Calculated properties

Q: What does OFR2 give for C8H10 in P21/c (at 4 GPa)?
A: The electron band mass is 1.77 m0.

Q: What does PBEsol give for BaHgZn2 in No. 160?
A: The N(E) within ~0.2 eV of EF is 0.747 states/eV per atom, the average vF is 4.244 10⁵ m/s, the Hill-averaged shear modulus GH is 15.67 GPa, the Young's modulus E in the Hill approximation is 41.89 GPa, the elastic tensor component C11 is 78.72 GPa and the elastic tensor component C12 is 32.34 GPa.

Task: estimate the vdW-DF3-opt2 result for SbB2N3 in P63/m.
Answer: N(E) within ~0.4 eV of EF 0.490 states/eV per atom

Task: estimate the HSE12 result for Hg2MgSTe2 in No. 119.
Answer: theoretical Eg 1.32 eV